At the PBEsol on r²SCAN geometries level, Rh substituted at the Cu position in non-crystalline Cu50Zr50 (site-averaged) (remark: not checked against measurements; a learned potential made the glass; sites were chosen for an easy hop of the host's atom) shows an attractive interaction energy with a neighbouring Cu vacancy (negative if repulsive) of 0.14 eV.